Crystal & Symmetry & Case & Method & Remark & Result \\
\hline
monoclinic Cu3SrGe2 & #12 & (1 0 0)-oriented surface, 21.3 Å film & HSE & - & theoretical band gap 0.00 eV \\
orthorhombic Al4Au2PtPdCa2 & #38 & - & HSE12s+SOC & - & theoretical band gap 0.00 eV \\
MgLaY & - & (100) film, about 8 Å thick & rVV10 & - & density of states within about 0.2 eV of the Fermi level 1.407 states/eV per atom \\
1T-TiS2 & P-3m1 & Zr substituting for Ti, 1 in 9 & r²SCAN+rVV10 & - & substitution energy -0.61 eV \\
trigonal GaCu4Pt & #164 & - & r²SCAN & - & density of states within about 0.2 eV of the Fermi level 0.317 states/eV per atom \\
cubic Sn2Ca6O & #225 & - & revTPSS & doubtful: it includes the strain energy of another functional's geometry & formation energy -1.15 eV per atom \\
Sr2Ca4SeTe5 & C2/m & - & revPBE0 & doubtful: it includes the strain energy of another functional's geometry & energy of mixing from Sr6SeTe5 and Ca6SeTe5 in the C2/m structure 8.413 meV/atom \\
rhombohedral Ga3InP3As & #160 & point defect Se_As, 1 in 4 & MACE-MPA-0 (machine-learned potential) & - & substitution energy -0.49 eV \\
tetragonal ZrSiO4 & #141 & point defect Na_Si, 1 in 6 & GGA-PBEsol & - & substitution energy 11.61 eV \\
tetragonal AlNiRuNb & #119 & point defect Ir_Ru, 1 in 8 & PBEsol+DMFT & - & largest lasting moment of a d shell in the paramagnet 0.130 μB; largest instantaneous moment of a d shell 1.704 μB \\
ZnN6 & P1 & C substituting for N (site 5 of 8), 1 in 24 & GGA-PBEsol & doubtful: it relaxed to a cell whose proportions differ from the given one's by over 8% & substitution energy 2.46 eV \\
tetragonal Zn3Rh4Sb & #139 & (1 0 0)-oriented surface, 4.3 Å film & LDA & - & work function 4.65 eV \\
monoclinic Cu11Sb3 & #6 & neutral point defect V_Sb (site 2 of 3), 28-atom cell & HSE & - & density of states within about 0.4 eV of the Fermi level 0.235 states/eV per atom \\
Ti2N & P-3m1 & neutral Ti vacancy, 27-atom cell, N-rich & r²SCAN+rVV10 & - & formation energy 1.80 eV \\
tetragonal CuScY & #107 & - & r²SCAN & - & lattice constant a 3.351 Å; lattice constant c 12.02 Å \\
hexagonal CoTi3Zr3Se2 & #189 & - & MACE-MPA-0 (machine-learned potential) & - & elastic constant C44 81.54 GPa; Poisson's ratio (Hill average) 0.320 \\